Compound & Space group & System & Functional & Remark & Result \\
\hline
ZrMnPt & P4/nmm & - & PBEsol & not the ground state & net magnetic moment 1.26 μB per atom \\
KScTeSe & P1 & - & r2SCAN+D3(BJ)-ATM & - & hole mass (harmonic mean over directions) 0.390 m_e \\
V4TiC4 & I4/m & - & HSEsol+SOC & - & density of states within about 0.2 eV of the Fermi level 0.393 states/eV per atom \\
TaHfC2 & R3m & - & optB86b-vdW & - & density of states within about 0.2 eV of the Fermi level 0.433 states/eV per atom; mean Fermi velocity 3.953 10⁵ m/s \\
AgMg3Zn2 & Amm2 & - & r2SCAN+D4 & doubtful: it includes the strain energy of another functional's geometry & formation energy -0.08 eV per atom \\
CoNi2Cu & P4/mmm & - & r2SCAN & - & net magnetic moment 0.77 μB per atom \\
KSc2NbO6 & R3 & - & HSE06 & - & calculated smallest direct gap 5.098 eV \\
WV2S5Te & Cm & - & r2SCAN+D3(BJ) & - & net magnetic moment 0.18 μB per atom \\
calcite-type ScBO3 & - & - & PBEsol & - & formation energy -3.11 eV per atom \\
Ti2VSi3 & Amm2 & at 8 GPa & PBEsol & - & density of states within about 0.2 eV of the Fermi level 0.613 states/eV per atom \\
B2AsP & P-4m2 & - & PET-OMAD-S (machine-learned potential) & - & shear modulus (Hill average) 118.4 GPa; Young's modulus (Hill average) 279.1 GPa; elastic constant C11 319.2 GPa; elastic constant C12 33.52 GPa; elastic constant C13 82.48 GPa; elastic constant C33 267.7 GPa \\
HfTaW2Si2 & Fmm2 & - & PET-OMat-S (machine-learned potential) & without LO-TO splitting & highest zone-center phonon frequency 443 cm⁻¹ \\
Hg3SSeTe & Imm2 & on the lattice of Cd3SSeTe & LDA & - & calculated band gap 0.00 eV \\
CaZnAgGa & F-43m & on the lattice of CaMgAgGa & MS0 & - & density of states within about 0.2 eV of the Fermi level 0.424 states/eV per atom; mean Fermi velocity 8.285 10⁵ m/s \\
LaPdGe2Si & I4mm & +2% biaxial strain in the (100) plane & AM05 & - & density of states within about 0.2 eV of the Fermi level 0.258 states/eV per atom; mean in-plane stress, positive in tension 2.585 GPa \\
NaLi2Sb & Fm-3m & - & HSE12 & - & calculated smallest direct gap 2.743 eV \\